Computed values

| crystal | space group | system | method | remark | result |
|---|---|---|---|---|---|
| Ta(CH3)3(NH3)Cl2 adsorbed on N-terminated ε-TaN(10-11) | - | - | rev-vdW-DF2 | this method missed its lab check; some starts fell apart, so it may be short-lived | formation energy relative to Ta(s), CH4(g), HCl(g), NH3(g) and H2(g) -3.25 eV |
| Ru(0001) slab with an ordered (2×2) overlayer of O adatoms in threefold hcp positions (¼ monolayer) | - | C atom (bonded to O and 2 C; one of 2 alike) of intact adsorbed acetylacetone (enol), adsorbate coverage of 0.99 per nm² | RPBE ΔSCF on r2SCAN+rVV10 geometries | not checked against measurements | core-level C 1s binding-energy shift (relative to C bonded to O and 2 C in gaseous Hacac, 1.25, 1.43 and 1.50 Å from its heavy neighbours, after adding the adsorbate-free surface's work function) -1.90 eV |
| freestanding HfO2 membrane with (101) faces and 5 cation layers, derived from the tetragonal P42/nmc polymorph | - | orientation given for a 3.6 × 3.6 × 5.2 Å bulk cell, top and bottom each with 1 × (O exchanged for 2 F) per 45 Å² | r2SCAN+rVV10 | not checked against measurements; it may have no barrier to the lower form; only metastable | separation of cation layers 1 and 2 (layer 1 outermost, mean of the two faces) 2.929 angstrom; separation of cation layers 2 and 3 (layer 1 outermost, mean of the two faces) 2.938 angstrom |
| amorphous Ga2O3 (a-Ga2O3) | - | interstitial H (charge 0; as H on metal; nearest metals Ga at 1.8 Å, Ga at 2.3 Å, Ga at 2.7 Å, Ga at 3.0 Å and Ga at 3.0 Å) | HSE06 on r2SCAN geometries | not checked against measurements; a learned potential made the glass; this form is never the stable one in HSE06 | rms width of the whole ESR spectrum from In, Ga and H hyperfine coupling 16.6 mT; square root of the second central moment of the full EPR spectrum due to In, Ga and H hyperfine interactions without the nucleus contributing most 4.9 mT; spin-density participation ratio normalised to a cell of about 180 atoms 0.017 |
| face-centered cubic Rh(100) with one adsorbed C atom in each surface cell | - | surface cell area 116 Å² | r2SCAN + Boltzmann transport | this method missed its lab check | 1 − p, with p the Fuchs specularity parameter (0 for specular reflection) 0.541; surface-scattering contribution to the resistivity–thickness product per surface, thick-film limit 3.60 μΩ cm nm; diffuse-scattering cross-section of a single defect 15.2 Å²; Δ(ρd) at 1 defect/nm², relative to the clean surface 1.01 μΩ cm nm |
| bare W(110) | - | reaction HfCp(NMe2)3 → C11H22HfN3* + H* (by C-H scission; HfCp(NMe2)3 = (cyclopentadienyl)tris(dimethylamido)hafnium) at a full inhibitor layer of methanesulfonic acid (bound by MeSO3H → CH3SO3* + ½ H2; 6.1 per nm²), 1.48 nm² cell, gas at 10 Pa | transition-state theory on r2SCAN+rVV10 | not checked against measurements; a product has no bond to the surface, and might desorb; an inhibitor lifts off the surface, over an unknown barrier; an unconfirmed saddle; includes a rearrangement of the surface; the inhibitors move aside, over an unknown barrier; with estimated vibrations | decadic logarithm of the reverse reaction rate constant, k in s⁻¹, at 250 °C 5.5 |
| Si(100)-p(2×2) (clean, buckled dimers) | - | C atom (bonded to 3 H and Pt; C-Pt 2.10 Å) of intact adsorbed Pt(MeCp)Me3, adsorbate coverage of 0.85 per nm² | r2SCAN on r2SCAN+rVV10 geometries | partly dissociated, with a bond stretched by over 18%; at best metastable, as a reacted form is lower | Bader charge on C in the ground state -0.18 e |
| gaseous SiCl3(NMe2)⁻ | - | doublet, anion of: trichloro(dimethylamino)silane | ωB97X-D3(BJ) | - | shortest centre–ligand Si–Cl bond distance 2.121 angstrom; longest Si–Cl distance from the central atom to a ligand 2.286 angstrom; distance between Si and N 1.744 angstrom; minimum Cl-Si-Cl angle 96 degrees; largest angle subtended at Si by two Cl atoms 155 degrees; smallest angle subtended at silicon by its chlorine and nitrogen neighbours 97 degrees |
| non-crystalline TiSi2O6 | - | reaction Ti-O + H2O → Ti-OH + H-O of one molecule with one Ti-O bond, scission of one typical 1.8 Å bond, first shell of attacked Ti: 5 O, of departing O: 1 Si + 1 Ti, O-centered angle involving this bond 123° | PBE0-D3(BJ) on r2SCAN+rVV10 geometries | a learned potential made the glass | calculated E_g(Γ) before the molecule arrives 5.93 eV; calculated cell bandgap at the Γ point with the molecule adjacent, prior to reaction 5.88 eV |
| solid Ti(C12H26N2O2)(OiPr)2 (C12H26N2O2 has SMILES CN(CCN(C)CC(C)(C)[O-])CC(C)(C)[O-]) | - | molecular crystal, sp. gr. P-1, Z(primitive) = 2 | rev-vdW-DF2 | - | ρ 1.192 g/cm3 |
| two-atom system of uncharged Co and Pb in free space | - | lowest electronic state found, unrestricted calculation | scalar-relativistic r2SCAN | - | expectation value of S² at a separation of 0.8 Å 3.76; expectation value of S² at a separation of 0.9 Å 3.76; expectation value of S² at a separation of 1 Å 3.76; expectation value of S² at a separation of 1.1 Å 3.77; expectation value of S² at a separation of 1.2 Å 3.77; expectation value of S² at a separation of 1.3 Å 0.86 |
| GaInO4Zn | R3m | La substituting for Ga | DD-RSH-CAM | less sure for a partly filled d or f shell; the host's gap may be too wide | E(0/+) - E_VBM 1.61 eV; E_CBM - E(0/+) 2.86 eV |